DFT results

According to DFT-r2SCAN, monoclinic Ca₂O₈Sn₃ (C2/m) has a low-frequency dielectric constant of 9.0.

At the DFT-PBEsol level, cubic BaF₈Ra₃ (Pm3̄m) shows a low-frequency dielectric constant of 8.5.